Calculations on a surface Rh atom (bonded to 9 Rh, and to Ta of the adsorbate; 0.2 Å above the adsorbate-free surface's top heavy atom) beside reacted Ta(NMe2)5 (split into C8H24N4Ta (on Rh) and C2H6N (on Rh)) on adsorbate-free Rh (111) facet (coverage 1.01 per nm²) with r²SCAN on r²SCAN+rVV10 geometries (remark: other products may be lower) yield a net Bader charge of the rhodium atom in the ground state of -0.38 e and a final-state Bader charge of Rh, including the core-hole charge of -0.44 e.